## complex of In(CH3)2F with Al(CH3)2F formed when In(CH3)F2 and Al(CH3)3 exchange ligands in the gas phase, spin singlet
ωB97X-D3(BJ) results
Al–F distance (bond formed in the reaction): 1.80 angstrom
Mayer bond order of the Al–F bond formed in the reaction: 0.66